Simulation summary

kaliochalcite (Cu2H3KO10S2); PBEsol+SOC; magnetic moment: 0.11 Bohr magnetons per atom
Co3Fe2MnNi2 (P-4m2, no. 115); DFT-LDA (remark: not the ground state; doubtful); magnetic moment: 0.85 Bohr magnetons per atom
gupeiite (triiron silicide), ferromagnetic; rev-vdW-DF2; magnetic moment: 1.21 Bohr magnetons per atom; vs experiment: Fe3Si (D0_3 (AlFe3 type), Fm-3m): saturation moment per atom 1.21 μB (6.5 K)
AlCo5Cu (I4mm, no. 107), lattice parameters set to Co5NiCu values; DFT (r2SCAN); magnetic moment: 1.12 Bohr magnetons per atom
CoPdPtRu (Pmmm, no. 47), lattice parameters set to FeCoPtPd values; DFT (r2SCAN); magnetic moment: 1.10 Bohr magnetons per atom
Al3CoNi2 (P3m1, no. 156); r2SCAN+rVV10; magnetic moment: 0.30 Bohr magnetons per atom
Co2Ta (Fd-3m, no. 227); DFT (PBEsol); magnetic moment: 0.19 Bohr magnetons per atom
Magnéli phase O17V9; DFT (PBEsol); magnetic moment: 0.42 Bohr magnetons per atom
S3Se5Ti3V (P3m1, no. 156), -1.5% [1-100] uniaxial strain; HSE06+D3(BJ); magnetic moment: 0.09 Bohr magnetons per atom
Ag2Fe (Pnma, no. 62); DFT (PBEsol); magnetic moment: 0.90 Bohr magnetons per atom
AgP2U (I4/mmm, no. 139); hybrid DFT (HSE06); magnetic moment: 0.51 Bohr magnetons per atom
CdCrF6 (R-3, no. 148); hybrid DFT (HSE06); magnetic moment: 0.25 Bohr magnetons per atom